Compound	Symmetry	System	Method	Remark	Result	experiment
Hf1 Se12 Zr3	Cm	uniaxial strain ε = +1.5% along [010]	HSE06+D3	-	length of lattice vector a 10.76 Å; b lattice parameter 7.588 Å; lattice constant c 10.40 Å; mass per unit volume 5.979 g/cm3; nearest-neighbor distance averaged over all atoms 2.527 Å; shortest Se–neighbor distance in the first coordination shell 2.330 Å	-
Ag6 La1 Si2	P4/mmm	-	HSE06 hybrid DFT	-	near-Fermi-level density of states (DOS, window half-width ≈ 0.2 eV) 0.348 states/eV per atom	-
B1 Ga1 N2	P-4m2	uniaxial strain ε = -1% along [110]	vdW-DF2	doubtful: the result may have an error that comes from the set-up or the analysis	electron effective mass m* 0.49 mₑ	-
Fe1 Mn1 Ni1 Pt3	P4mm	6 GPa	DFT-LDA	not the ground state	near-Fermi-level density of states (DOS, window half-width ≈ 0.2 eV) 1.306 states/eV per atom; spin polarisation near the Fermi level 23.72 %; maximum spin magnetic moment on a single atom 2.608 μ_B; atomic orbital magnetic moment (most magnetic element) 0.093 μ_B	-
hexagonal disodium carbonate	-	-1% (0001) biaxial strain	G0W0+BSE	-	binding energy of the lowest zero-momentum exciton 1.883 eV; 589 nm refractive index with excitonic contributions included 1.562	unstrained Na2CO3 (C2/m): refractive index 1.535 (powder)
Cr1 N5 Ti4	R-3m	-	BEEF-vdW	-	total magnetic moment per atom 0.2 μ_B/atom	-
Al1 Ga1 In1 Sb3	P3m1	-	DFT (PBEsol)	-	formation energy -0.1 eV atom⁻¹	-
Al1 Ni1 Zn2	P6<sub>3</sub>/mmc	-	DFT-LDA	doubtful: it includes the strain energy of another functional's geometry	formation energy -0.3 eV atom⁻¹	-
Fe1 Sn3 Sr1	I4mm	-	PET-OMat-S (machine-learned potential)	-	wavenumber of the lowest-lying optical phonon at the Brillouin zone centre (negative if imaginary) 59.85 1/cm	-
Pb1 U1	Pm-3m	-	DFT (PBEsol)	-	mass per unit volume 14.00 g/cm3; nearest-neighbor distance averaged over all atoms 3.249 Å; length of lattice vector a 3.752 Å; mean Pb-site bond distance (CN = 8) 3.249 Å	Pb1 U1 (tetragonal, related to α-ThSi2, I41/amd): density 13.27 g/cm³ (X-ray density, X-ray powder diffraction)
Ag2HgGeO4	C2	-	HSE06 hybrid DFT	-	theoretical band-gap energy 1.2 eV	-
Co1 Fe6 Ni7	P4/mmm	-	PET-OMat-S (machine-learned potential)	-	Voigt–Reuss–Hill shear modulus 85.87 GPa; E<sub>Hill</sub> 221.1 GPa; elastic constant C<sub>11</sub> 333.4 GPa; elastic constant C<sub>12</sub> 32.03 GPa; elastic constant C<sub>13</sub> 139.6 GPa; elastic constant C<sub>33</sub> 281.0 GPa	-
As2 Li2 Th1	P-3m1	-	r2SCAN meta-GGA	-	Θ<sub>D</sub> (elastic) 298.4 K	-
α-magnesium pyrovanadate	-	-3% uniaxial deformation along [010], cell otherwise fixed	HSE06 hybrid DFT	-	theoretical band-gap energy 4.9 eV	-
Ge1 S3 Tl1	P-31m	-	r2SCAN+rVV10	-	electron effective mass m* 0.15 mₑ	-
In3 Ni4 Sb1 Sn2	P3m1	-	PET-OMat-S (machine-learned potential)	-	K<sub>0</sub> 85 GPa	-
iron diindium tetrasulfide (FeIn<sub>2</sub>S<sub>4</sub>)	I-4	-	vdW-DF2	-	total magnetic moment per atom 0.6 μ_B/atom	-
MgSn2ZnO4	Imm2	-	SevenNet-l3i5+D3(BJ) (machine-learned potential)	-	formation energy -1.5 eV atom⁻¹	-
C<sub>4</sub>H<sub>6</sub>O<sub>2</sub>	Fdd2	2 GPa	HSE06+D3	-	length of lattice vector a 7.156 Å; b lattice parameter 27.24 Å; lattice constant c 4.043 Å; mass per unit volume 1.451 g/cm3; nearest-neighbor distance averaged over all atoms 1.078 Å; shortest H–neighbor distance in the first coordination shell 0.999 Å	-
C<sub>24</sub>H<sub>14</sub>N<sub>2</sub>O<sub>2</sub>Te<sub>2</sub>	P2<sub>1</sub>/c	-	mBEEF	doubtful	electron effective mass m* 5.18 mₑ	-
F6 Mo1 Na2	P-31m	biaxially strained by +1.5% in the (10-10) plane, cell otherwise fixed	DFT-LDA	-	near-Fermi-level density of states (DOS, window half-width ≈ 0.2 eV) 0.865 states/eV per atom; spin polarisation near the Fermi level 100 %; maximum spin magnetic moment on a single atom 1.613 μ_B	-
NpSb2	P4/nmm	-	DFT (PBEsol)	not the ground state	V/N 26 Å^3/atom	-
In2Al3As4Sb	Imm2	-	revPBE0	-	theoretical direct gap E<sub>g</sub>,dir 1.944 eV	-
Bi2 Cd1 K2 Rb2	R-3m	-	r2SCAN meta-GGA	-	length of lattice vector a 6.308 Å; lattice constant c 30.10 Å; mass per unit volume 3.744 g/cm3; nearest-neighbor distance averaged over all atoms 3.284 Å; shortest Cd–neighbor distance in the first coordination shell 2.743 Å; largest Cd–ligand distance in the first coordination shell 2.743 Å	-